Calculated properties

| compound | symmetry | system | theory | remark | energy of substitution [eV] |
|---|---|---|---|---|---|
| perovskite YVO3 | Pnma | H on the O site (H(O)) (4-fold site), 1 in 24 | DFT (PBEsol) | - | 4.74 |
| Ga3N2P | P3m1 | Si substituting for Ga (next to 1 N), 1 in 12 | MACE-MPA-0 (machine-learned potential) | - | -0.36 |
| K4PdP2S8 | P-1 | Te substituting for S (site 4 of 4), 1 in 16 | MACE-MPA-0 (machine-learned potential) | - | 0.70 |
| ScHfN2 | P63/mmc | C substituting for N, 1 in 16 | TM | doubtful: it includes the strain energy of another functional's geometry | 2.12 |
| tetragonal Hf2IrNi3Si4 | P-4m2 | Zr on the Hf site (ZrHf), 1 in 8 | HSE06 hybrid DFT | - | -0.36 |
| cubic Mo4GaSe8 | - | Fe on the Ga site (FeGa), 1 in 4 | SevenNet-l3i5 (machine-learned potential) | - | 1.43 |
| tetradymite-type Sb2SeTe2 | - | Bi on the Sb site (BiSb), 1 in 14 | optB88-vdW | doubtful: it includes the strain energy of another functional's geometry | -0.29 |
| GaAlAsSb | P3m1 | Bi substituting for Sb (next to 4 Ga), 1 in 9 | DFT (PBEsol) | - | 0.46 |
| trigonal PtTiNb2S8 | P3m1 | Hf on the Nb site (HfNb) (site 2 of 2), 1 in 8 | r2SCAN meta-GGA | doubtful: it includes the strain energy of another functional's geometry | -1.57 |
| L12 Au3Cu | - | Re on the Cu site (ReCu), 1 in 8 | r2SCAN meta-GGA | - | 3.24 |
| orthorhombic MgCdZnSe3 | Imm2 | Fe on the Zn site (FeZn), 1 in 5 | HSE06 hybrid DFT | doubtful: it includes the strain energy of another functional's geometry | 0.31 |
| MgS2O7 | P-1 | Se substituting for S (4-fold site), 1 in 8 | HSE06 hybrid DFT | - | 3.41 |
| tetragonal Ti4O5 | I4/m | Br on the O site (BrO) (4-fold site), 1 in 20 | HSE06 hybrid DFT | - | 5.00 |
| orthorhombic BaAl2S2Se2 | Cccm | As on the S site (AsS), 1 in 8 | SevenNet-0 (machine-learned potential) | - | 2.15 |
| orthorhombic Ni2SnAs | Pmmn | Ge on the Sn site (GeSn), 1 in 8 | r2SCAN meta-GGA | - | 0.19 |
| monoclinic GaAl5As5Sb | Pm | Se on the As site (SeAs) (site 5 of 5), 1 in 20 | r2SCAN+D3(BJ) | - | 0.66 |
| Ti4Pt3NiGe4 | R3m | Pd substituting for Ni, 1 in 4 | r2SCAN meta-GGA | - | 0.01 |
| orthorhombic CaCu2O3 | Pmmn | Au on the Cu site (AuCu), 1 in 16 | PET-OMAD-S (machine-learned potential) | - | 1.37 |
| NbMo3S3Se5 | Cm | Bi substituting for S (next to 2 Mo and 1 Nb), 1 in 6 | r2SCAN+D3(BJ) | - | 2.37 |
| orthorhombic CrFe2AlB4 | Pmmm | Ge on the Al site (GeAl), 1 in 4 | r2SCAN meta-GGA | - | 1.77 |
| trigonal Ni3Ga2Al | P-3m1 | Zn on the Ga site (ZnGa), 1 in 12 | r2SCAN-L | doubtful: it includes the strain energy of another functional's geometry | 0.12 |
| rhombohedral MgSc2Au4Al | R-3m | In on the Mg site (InMg), 1 in 4 | SevenNet-l3i5 (machine-learned potential) | - | 0.42 |
| tetragonal Ba3SiO5 | I4/mcm | Na on the Si site (NaSi), 1 in 4 | r2SCAN meta-GGA | - | 11.68 |
| cubic TaCo2Al | Fm-3m | Mo on the Ta site (MoTa), 1 in 8 | MACE-MPA-0 (machine-learned potential) | - | 1.01 |